Simulation summary

crystal  symmetry  system  functional  remark  result
ZrPd2Ag  P4/mmm  (110) surface, 7.3 Å film  GGA-PBEsol  -  surface energy per unit area 1.5 J/m²
Mo5Sn  Cmmm  -  mBEEF  doubtful: it includes the strain energy of another functional's geometry  heat of formation 0.1 eV atom⁻¹